Computed values

HSE06 on r2SCAN geometries run on non-crystalline InGaZnO₄, Zn atom (bonded to 4 O; 2.99 Å from the defect) at interstitial H (charge -1; as a hydroxyl; nearest metals Zn at 2.4 Å, Zn at 2.4 Å, Zn at 2.4 Å, Zn at 2.9 Å and Zn at 3.0 Å) (remark: such values missed their lab check; a learned potential made the glass; metals trap two of the electrons, and in HSE06 such forms are almost never as stable as charge +1; includes a lasting rearrangement of the glass) finished: QCC C_Q for Zn-67 = 25.9 MHz